Computed values

tetragonal GaMn2AgTe4 (space group I-42m), on the lattice of AgMn2InTe4 by r2SCAN (remark: without LO-TO splitting) -> maximum zone-center phonon frequency (no LO-TO splitting) 186 cm^-1
rhombohedral Mo2HfSi2C5 (space group R3m) by r2SCAN (remark: without LO-TO splitting) -> maximum zone-center phonon frequency (no LO-TO splitting) 838 cm^-1
orthorhombic WSi3C4 (space group Amm2), -3% biaxial strain in the (001) plane by HSE12s -> calculated electronic band gap 0.00 eV
tetragonal ordered AlP0.8As0.2 (space group I-4m2), at 1 GPa by r2SCAN -> unit-cell parameter a 3.885 Å, cell parameter along the c axis 27.43 Å, ρ 2.676 g cm⁻³, mean nearest-neighbour distance 2.373 Å, minimum first-shell coordination distance d_min of Al 2.367 Å, distance from Al to its farthest first-shell neighbor 2.423 Å
Au2CaSnSe2Te2 (space group C2) by LDA (remark: doubtful: it includes the strain energy of another functional's geometry) -> ΔE_f -0.43 eV per atom
rhombohedral Ba3SeO6 (space group R-3) by PBEsol -> V/N 15.5 Å³/atom
hexagonal ordered Nb2In0.5Al0.5C (space group P-6m2) by SCAN -> ΔE_f -0.57 eV per atom
orthorhombic PtNbSi (space group Pnma) by LDA -> ΔE_f -0.85 eV per atom
trigonal Cu2BaGeS4 (space group P3_121) by r2SCAN -> static ε_r 10.4
Sn5S2Te3 (space group Cm) by r2SCAN (remark: without LO-TO splitting) -> maximum zone-center phonon frequency (no LO-TO splitting) 224 cm^-1
tetragonal ordered Cs0.5Rb0.5In0.5Ga0.5O2 (space group I-4) by PBEsol -> C33 52.65 GPa, C44 23.74 GPa, frequency of the highest optical mode at Γ in the computed cell 707.9 cm^-1, excess enthalpy over a mechanical mixture of I-4 CsRbGa2O4 and I-4 CsRbIn2O4 5.167 meV/atom, Poisson's ratio ν_H in the Hill approximation 0.346, aggregate compressional wave velocity V_P 3.943 km/s
rhombohedral ordered Hg0.2Cd0.8Se0.2Te0.8 (space group R3m), +1.5% biaxial strain in the (0001) plane, other dimensions held by r2SCAN -> mean nearest-neighbour distance 2.810 Å, minimum first-shell coordination distance d_min of Te 2.851 Å, distance from Te to its farthest first-shell neighbor 2.862 Å
monoclinic SiSSe (space group C2/m) by DD-r2SCANH -> calculated smallest valence-to-conduction band gap at the same k-point 4.789 eV
Ca2ZrSnN4 (space group P2/m) by r2SCAN -> V/N 13.2 Å³/atom
WV2C3 (space group Amm2) by r2SCAN -> net magnetization 0.23 Bohr magnetons per atom
ReB2 (space group R-3m), -1.6% biaxial strain in the (10-10) plane by PET-OMAD-S (machine-learned potential) -> lowest optical-branch frequency at the BZ center (negative for an imaginary mode) 91.79 cm^-1